DFT results

When the aqueous cleavage of the Si-O bond of SiF3-OSiH3 (a cluster model of SiO2) by F⁻ (6 further explicit waters, etchant at 1 mol/L, associative path) is calculated with ωB97M-V/SMD//B3LYP-D4 (remark: this method missed its lab check; in ωB97M-V/SMD it lies below a neighboring minimum, so is no barrier from that side), the Gibbs energy of the third transition state relative to the separated reactants (H transfer, 25 °C) is -23.6 kJ/mol and the Gibbs energy of the fourth transition state relative to the separated reactants (H transfer, 25 °C) is -21.8 kJ/mol.

When Ge on Zn's site in zinc-blende ZnSe (F-43m) (charge +2, no free-carrier scattering, 1e20 defects/cm³) is calculated with PBEsol (partly with r2SCAN force constants) + T-matrix and Boltzmann transport (remark: the same calculation in r2SCAN missed its lab check on dopants that give free carriers; the defect's scattering is probably a little low; the change in the bonds probably reaches beyond the atoms calculated), the lattice thermal conductivity at 300 K (with only the defect's force-constant change) is 15.3 W/(m K).

We ran vdW-DF2 on Ta(NtBu)(NEt2)3 adsorbed on bare Ti(0001) (not dissociated, surface concentration 0.64E14 cm-2) (remark: the same calculation in r2SCAN+rVV10 missed its lab check; at best metastable, as a reacted form is lower in r2SCAN+rVV10) and found that its adsorption energy (negative if bound) is -0.96 eV.

When an unsupported 6-cation-layer Hf<sub>0.5</sub>Zr<sub>0.5</sub>O<sub>2</sub> (100) slab cleaved from the antipolar Pbca phase (Miller indices referred to a 10.0 × 5.2 × 5.1 Å cell, alternating Hf and Zr planes, 2 NH<sub>3</sub> adsorbed per 27 Å² cell on each surface) is calculated with HSE06 on r2SCAN+rVV10 geometries (remark: not checked against measurements; the bare film is only metastable; sensitive to the arrangement of H), the change in ionisation energy from the bare film (from the bulk band edge, mean of both faces) is -3.29 eV.

We ran HSE06 ΔSCF on HSE06+D3(BJ) geometries on a Hf atom (bonded to 6 O at 1.98 to 2.34 Å; 2.4 Å from the defect's centre; 2.5 Å into the amorphous HfO2 from the interface) at an O vacancy (charge +2; 1.5 Å into the amorphous HfO2 from the interface) in a stack of amorphous HfO2 on monolayer WSe2 (remark: atoms' shifts narrowly missed their lab check; one small model of the interface; includes a wider rearrangement of the stack; the frozen core made Hf's shifts 21% too large in test molecules) and found that its core-level Hf 4f binding-energy shift (relative to the mean line inside the amorphous HfO2 without the defect) is 0.26 eV.

When wurtzite ZnO with Cd on 8.33% of the cation sites ((0001) film at +1% biaxial strain, one quasi-random Zn44Cd4O48 cell) is calculated with r2SCAN meta-GGA (remark: the same calculation in r2SCAN+rVV10 missed its lab check), the optical permittivity perpendicular to c is 4.54 and the optical permittivity along c is 4.55.

When the S<sub>As</sub>–Ga<sub>As</sub> complex in ZB gallium arsenide (charge 0, spin 1/2, about C1 symmetry, nucleus: Ga with 4 Ga at 2.37 to 2.52 Å, part of the defect and with the most spin) is calculated with HSE06 hybrid DFT (remark: sensitive to the k-mesh; the isotropic part lacks core polarization), the isotropic ⁶⁹Ga hyperfine coupling a is -66.1 MHz and the axial ⁶⁹Ga hyperfine coupling b (A∥ = a + 2b) is 78.3 MHz.

When the etch step (*Ge)2(*SiH)Ge• + NF3(g) → (*Ge)2(*SiH)GeF + NF2(g) (the dangling bond taking F from NF3) on Si<sub>0.5</sub>Ge<sub>0.5</sub>(100)-(2×1):H (one H per dimer atom) (supercell cross-section 1.22 nm²) is calculated with r2SCAN+rVV10 (remark: one random arrangement of the alloy), the length of the new Ge-F bond in the product is 1.77 Å.